Simulation summary

## SiO2(101) (α-cristobalite, single SiOH: 4.9 nm⁻²), C atom (in C16H41HfN4; bonded to 2 H, N and C; one of 8 alike) of reacted Hf(NEt2)4 (turned into C16H41HfN4 (with H from the slab, on O)), 0.61 nm⁻² coverage
PBEsol ΔSCF on r2SCAN+rVV10 geometries results
remark: not checked against measurements; other products may be lower
core-level C 1s binding-energy shift (relative to C bonded to 2 H, N and C in gaseous Hf(NEt2)4): -0.21 eV